Computed values

DFT-PBE predicts that Mg<sub>6</sub>ZnO<sub>7</sub> [R-3m] (+0.5% biaxial strain in the (11-20) plane) has an electron effective mass of 0.42 m_e.
DFT-PBEsol gives MgZn3O4 [R3m] (-3% uniaxial strain along [1-100]) (remark: doubtful: the differences between the cells may be largely numerical noise or rounding) an electron effective mass of 0.19 m_e.
DFT-PBE gives W<sub>2</sub>MoO<sub>9</sub> [Cmmm] (remark: doubtful: the gap is so narrow that the bands may be inverted) an electron effective mass of 0.23 m_e.
DFT-PBEsol gives BeZn<sub>3</sub>S<sub>4</sub> [P3m1] an electron effective mass of 0.21 m_e.